Calculated properties

[AM05] monoclinic ZnMn3SSe3 (space group No. 6): net magnetization = 1.87 μ_B/atom
[PBE] trigonal PtCoFe (space group No. 156): net magnetization = 1.54 μ_B/atom
[optB88-vdW] 2H-VTe2 (space group P63/mmc): net magnetization = 0.30 μ_B/atom
[r2SCAN] monoclinic MnNaF4 (space group No. 14): net magnetization = 0.67 μ_B/atom
[HSE03] CdMnTe2 (space group Cm), +1.5% uniaxial strain along [010]: net magnetization = 0.00 μ_B/atom
[r2SCAN] hexagonal Laves phase Fe2Nb, (0001)-plane biaxial strain: +2%: net magnetization = 1.44 μ_B/atom
[LDA] orthorhombic VTiMo2O8 (space group No. 47): net magnetization = 0.17 μ_B/atom
[PBE] tetragonal Hg2MnS3 (space group No. 119): net magnetization = 0.00 μ_B/atom
[r2SCAN] cubic Mn3AsF12 (space group No. 229): net magnetization = 0.88 μ_B/atom
[PBE+U] EuPdZn2In2 (space group Cmcm): net magnetization = 1.21 μ_B/atom
[PBE] cubic FeTiCaSrO6 (space group No. 216): net magnetization = 0.20 μ_B/atom
[PW91] orthorhombic Pd2FeMn (space group No. 47), with the lattice vectors of MnFeNi2: net magnetization = 1.77 μ_B/atom
[PW91] rhombohedral HfTi2BaO6 (space group No. 155): net magnetization = 0.17 μ_B/atom
[r2SCAN] hexagonal Mn3LuY2O9 (space group No. 185): net magnetization = 0.00 μ_B/atom
[RPBE] tetragonal CoCuAg (space group No. 107), at 3 GPa: net magnetization = 0.55 μ_B/atom
[r2SCAN] orthorhombic Co5IrMoTa (space group No. 38), (001)-plane biaxial strain: +1% (remark: doubtful): net magnetization = 0.42 μ_B/atom
[HSE03] orthorhombic Sn2InCuO6 (space group No. 25), [001] axis strained uniaxially by +2.4%: net magnetization = 0.01 μ_B/atom
[PBE] orthorhombic Ni2PtPd (space group No. 25), with the lattice vectors of FePtNi2: net magnetization = 0.55 μ_B/atom
[PBE] tetragonal Ni3Pt3Fe2 (space group No. 99), +2% (001) biaxial strain, out-of-plane dimension fixed: net magnetization = 1.18 μ_B/atom
[PBE] orthorhombic AuNi2Ir (space group No. 47), at 4.5 GPa (remark: doubtful): net magnetization = 0.19 μ_B/atom
[PBEsol] LaCrGe2 (space group Cmcm): net magnetization = 0.84 μ_B/atom
[PBE] ZrVSi2 (space group Pmmm), on the lattice of ZrHfSi2: net magnetization = 0.11 μ_B/atom
[PBE+U] tetragonal ZnCoK2F6 (space group No. 123): net magnetization = 0.00 μ_B/atom
[PBE] hexagonal Fe5Mn3V4 (space group No. 194): net magnetization = 0.09 μ_B/atom